Crystal  Case  Functional  Remark  Result
otherwise hydrogen-covered silicon (110) surface  reaction Si2H6(g) → Si2H5* + H* (dissociative adsorption) at two top atoms that surface each other across a trough (bare Si and bare Si), 1.25 nm² supercell  transition-state theory on rev-vdW-DF2//r²SCAN+rVV10  r2SCAN+rVV10 missed its lab check on barriers; a barrierless path may exist  base-10 logarithm of the per-site rate (s⁻¹, per free site) of barrier crossing from the gas at 1 Torr and 400 °C 4.2; base-10 logarithm of the per-site rate (s⁻¹, per free site) of barrier crossing from the gas at 1 Torr and 600 °C 3.9; base-10 logarithm of the per-site rate (s⁻¹, per free site) of barrier crossing from the gas at 1 Torr and 800 °C 3.8; base-10 logarithm of the per-site rate (s⁻¹, per free site) of barrier crossing from the gas at 1 Torr and 1000 °C 3.7
hydroxylated α-cristobalite SiO$_2$(101) with 4.9 single silanols per nm²  reaction O-HfCl(OH)2* + H2O → O-Hf(OH)3* + HCl (co-reactant's ligand exchange; following O-H* + HfCl4 → O-HfCl3* + HCl and then O-HfCl3* + H2O → O-HfCl2(OH)* + HCl and then O-HfCl2(OH)* + H2O → O-HfCl(OH)2* + HCl; the grafted Hf is bonded to one O and one OH of the surface), 1.63 nm² supercell  transition-state theory on HSE06-D3(BJ)//r²SCAN+rVV10  r2SCAN+rVV10 missed its lab check on barriers; the products lie above the transition state; the saddle may be that of another motion  base-10 logarithm of the per-site rate (s⁻¹, per free site) of barrier crossing from the gas at 1 Torr and 100 °C 1.1; base-10 logarithm of the per-site rate (s⁻¹, per free site) of barrier crossing from the gas at 1 Torr and 200 °C 1.4; base-10 logarithm of the per-site rate (s⁻¹, per free site) of barrier crossing from the gas at 1 Torr and 300 °C 1.6; base-10 logarithm of the per-site rate (s⁻¹, per free site) of barrier crossing from the gas at 1 Torr and 400 °C 1.8; log₁₀ of the first-order rate constant for reaction from the adsorbed state, in s⁻¹, at 100 °C 2.9; log₁₀ of the first-order rate constant for reaction from the adsorbed state, in s⁻¹, at 200 °C 5.0